Calculated properties

Within PBE, BaSrHfZrO6 (space group I-4) is found to have a density of 6.769 g/cm³, a mean distance to the nearest neighbour of 2.222 Å, a lattice constant a of 5.870 Å, a lattice constant c of 8.411 Å, a mean distance from Hf to its 6 nearest neighbours of 2.094 Å and a mean distance from Zr to its 6 nearest neighbours of 2.114 Å. In5GaAs4N2 (space group P1) was studied in PBE, where its density equals 5.782 g/cm³, its mean distance to the nearest neighbour equals 2.286 Å, its lattice constant a equals 6.934 Å, its lattice constant b equals 6.966 Å, its lattice constant c equals 6.995 Å and its mean distance from As to its 4 nearest neighbours equals 2.631 Å. AsP2N5 (space group Cm, monoclinic) was studied in PBEsol, where its density equals 4.244 g/cm³, its mean distance to the nearest neighbour equals 1.691 Å, its lattice constant a equals 13.96 Å, its lattice constant b equals 2.705 Å, its lattice constant c equals 4.532 Å and its β of the conventional cell equals 108.9 °. Mn2ZrSnO6 (space group R3, rhombohedral) was studied in PBE (remark: not the ground state), where its density equals 5.615 g/cm³, its mean distance to the nearest neighbour equals 2.077 Å, its lattice constant a equals 5.431 Å, its lattice constant c equals 14.44 Å, its mean distance from Zr to its 6 nearest neighbours equals 2.124 Å and its mean distance from Sn to its 6 nearest neighbours equals 2.104 Å. Within PBEsol, SnGeSi6O16 (space group Immm) is found to have a density of 4.970 g/cm³, a mean distance to the nearest neighbour of 1.793 Å, a lattice constant a of 6.023 Å, a lattice constant b of 6.138 Å, a lattice constant c of 11.13 Å and a mean distance from Ge to its 6 nearest neighbours of 1.890 Å. Within PBEsol, Ta3Zr3Sn2 (space group Pmm2, orthorhombic) is found to have a density of 11.11 g/cm³, a mean distance to the nearest neighbour of 2.740 Å, a lattice constant a of 5.346 Å, a lattice constant b of 5.436 Å, a lattice constant c of 5.421 Å and a mean distance from Zr to its 14 nearest neighbours of 3.147 Å. marcasite-type FeSe2 (space group Pnnm, orthorhombic) was studied in r2SCAN, where its density equals 7.193 g/cm³, its mean distance to the nearest neighbour equals 2.361 Å, its lattice constant a equals 4.783 Å, its lattice constant b equals 5.759 Å, its lattice constant c equals 3.583 Å and its mean distance from Se to its 3 nearest neighbours equals 2.372 Å. Experiment gives FeSe2 (Pnnm) a density of 7.2 g/cm³ (ferroselite, directly measured, natural mineral) and a = 4.8 Å (oP6, on the paper's own axes). Ga4As3P (space group P-43m) was studied in PBE, where its density equals 4.831 g/cm³, its mean distance to the nearest neighbour equals 2.438 Å, its lattice constant a equals 5.685 Å, its mean distance from As to its 4 nearest neighbours equals 2.478 Å and its mean distance from P to its 4 nearest neighbours equals 2.415 Å.